Computed values

DFT (r2SCAN) gives BaAuAl [P4/nmm] an absorption of a small sphere in water (400 to 700 nm) of 22 μm²/μm³ and an absorption of a small sphere in water (700 to 1350 nm) of 5.6 μm²/μm³.

r2SCAN+rVV10 gives K6Br5F [C2/m] a nearest neighbours (K–F) of 2.87 Å and a nearest neighbours (K–Br) of 3.16 Å.

r2SCAN+rVV10 predicts that SrAg₂Br₄ (strontium silver bromide) [C2/m, no. 12] has a volume of 31 Å³ per atom.

r2SCAN+U predicts that Li₃Cu₄FeO₈ (lithium copper iron oxide) [C2/m, no. 12] has a nearest neighbours (Cu–O) of 1.89 Å, a nearest neighbours (Fe–O) of 2.03 Å and a nearest neighbours (Li–O) of 2.08 Å.